{"compound": "ZrIrPdGa", "space_group": "I-4m2", "method": "r²SCAN", "calculated SOC-corrected band gap [eV]": 0.00}
{"compound": "TaPt9Al2", "space_group": "P4/mmm", "method": "r²SCAN", "calculated SOC-corrected band gap [eV]": 0.00}
{"compound": "Yb2Pb", "space_group": "P6_3/mmc, No. 194", "method": "r²SCAN", "calculated SOC-corrected band gap [eV]": 0.00}
{"compound": "FeCoIrZn", "space_group": "F-43m, No. 216", "method": "r²SCAN", "calculated SOC-corrected band gap [eV]": 0.00}